First-principles data

Calculations on a phosphorus–vacancy defect pair (P<sub>N</sub>–V<sub>N</sub>) in gallium mononitride (M<sub>tot</sub> = 1 μ_B at q = +2, M<sub>tot</sub> = 0 μ_B at q = +1) with HISS (remark: one charge is never the lowest (negative U); such barriers missed their lab check, and real ones can be far lower) yield a classical capture barrier from the configuration-coordinate curves (electron capture at charge +2) of 1.45 eV, a Marcus capture barrier (electron capture at charge +2) of 1.53 eV, a classical capture barrier from the configuration-coordinate curves (hole capture at charge +1) of 0.00 eV and a Marcus capture barrier (hole capture at charge +1) of 0.00 eV. Calculations on a boron–vacancy defect pair (B<sub>C</sub>–V<sub>C</sub>) in 4H-carborundum (C_k–C_k site pair, M(q = 0) = 1 μ_B, M(q = -1) = 0 μ_B) with DFT-r2SCAN (remark: such barriers missed their lab check, and real ones can be far lower) yield a classical capture barrier from the configuration-coordinate curves (electron capture at charge 0) of 0.03 eV, a Marcus capture barrier (electron capture at charge 0) of 0.03 eV and a Marcus capture barrier (hole capture at charge -1) of 0.42 eV. With DD-r2SCAN, we obtain for a gallium–vacancy defect pair (Ga<sub>In</sub>–V<sub>In</sub>) in bixbyite diindium trioxide (In sites: CN = 6 to O, d<sub>avg</sub> = 2.18 Å, and CN = 6 to O, d<sub>avg</sub> = 2.19 Å, M = 1 μB (q = -2), 0 μB (q = -3), metastable at q = -2) (remark: one charge is never the lowest (negative U); the host also self-traps holes; from an extrapolated curve; such barriers missed their lab check, and real ones can be far lower) a classical capture barrier from the configuration-coordinate curves (hole capture at charge -3) of 0.43 eV. With DFT-HSE06, we obtain for C on O's site next to a vacancy of O in monoclinic HfO2 (P21/c) (on the O site with 3 Hf neighbours at a mean 2.08 Å and the O site with 3 Hf neighbours at a mean 2.08 Å, net spin 1 μB at charge +3 and 0 μB at charge +2, in a metastable form at charge +2) (remark: it has rearranged away from the named sites; one charge is never the lowest (negative U); the host also self-traps holes; from an extrapolated curve; such barriers missed their lab check, and real ones can be far lower) a classical capture barrier from the configuration-coordinate curves (hole capture at charge +2) of 0.54 eV. With HISS, we obtain for oxygen-site nitrogen (N<sub>O</sub>) in ordered Hf<sub>0.5</sub>Zr<sub>0.5</sub>O<sub>2</sub> (Pc, #7) (at an O site coordinated by 2 Hf and 2 Zr (mean distance 2.19 Å), magnetic moment 0 μB in charge state +7 and 1 μB in charge state +6, metastable configuration in charge state +6) (remark: it has rearranged away from the named sites; one charge is never the lowest (negative U); an unsure charge correction; a lower structure may be missing; the host also self-traps holes; such barriers missed their lab check, and real ones can be far lower) a classical capture barrier from the configuration-coordinate curves (hole capture at charge +6) of 2.14 eV and a Marcus capture barrier (hole capture at charge +6) of 2.13 eV. Calculations on a fluorine–fluorine defect pair (F<sub>i</sub>–F<sub>i</sub>) in indium gallium zinc oxide (P2/m, #10) (ordered cations, spin moment of 1 μB in the -1 charge state and 0 μB in the -2 charge state, with the -2 state in a metastable geometry) with DD-r2SCAN (remark: one charge is never the lowest (negative U); such barriers missed their lab check, and real ones can be far lower) yield a classical capture barrier from the configuration-coordinate curves (electron capture at charge -1) of 0.01 eV, a Marcus capture barrier (electron capture at charge -1) of 0.02 eV and a Marcus capture barrier (hole capture at charge -2) of 0.27 eV. With DFT-r2SCAN, we obtain for titanium-site mercury (Hg<sub>Ti</sub>) in rutile titanium(IV) oxide (P4<sub>2</sub>/mnm, #136) (spin-polarized, total moment 0 μB at charge state 0 and 1 μB at charge state -1, not the lowest-energy structure but a metastable one at charge state 0) (remark: one charge is never the lowest (negative U); depends on the cell's size; from an extrapolated curve; such barriers missed their lab check, and real ones can be far lower) a classical capture barrier from the configuration-coordinate curves (electron capture at charge 0) of 0.35 eV. Calculations on a platinum–fluorine defect pair (Pt<sub>Si</sub>–F<sub>i</sub>) in elemental silicon (spin-polarized, total moment 1 μB at charge state 0 and 0 μB at charge state -1, not the lowest-energy structure but a metastable one at charge state 0) with DFT-HSE06 (remark: from an extrapolated curve; such barriers missed their lab check, and real ones can be far lower) yield a classical capture barrier from the configuration-coordinate curves (electron capture at charge 0) of 0.36 eV and a classical capture barrier from the configuration-coordinate curves (hole capture at charge -1) of 0.40 eV. With DFT-r2SCAN, we obtain for interstitial N in α-Al2O3 (R-3c) (net spin 1 μB at charge +2 and 2 μB at charge +1) (remark: the same atoms are lower as another defect; a lower electronic state was found; from an extrapolated curve; such barriers missed their lab check, and real ones can be far lower) a classical capture barrier from the configuration-coordinate curves (electron capture at charge +2) of 0.03 eV and a classical capture barrier from the configuration-coordinate curves (hole capture at charge +1) of 0.17 eV. With DFT-HSE06, we obtain for gallium-site palladium (Pd<sub>Ga</sub>) in β-gallium sesquioxide (C2/m, #12) (on Ga bonded to 6 O at 2.00 Å on average, magnetization 1 μB per cell at charge 0 and 2 μB per cell at charge -1) (remark: the host also self-traps holes; from an extrapolated curve; such barriers missed their lab check, and real ones can be far lower) a classical capture barrier from the configuration-coordinate curves (hole capture at charge -1) of 0.84 eV.